Formula  Symmetry  Functional  Result
Pt7Cu5  Pmm2  r2SCAN  B0 222 GPa
SnTe5  C2  r2SCAN+rVV10  mean atomic volume 32 Å3/atom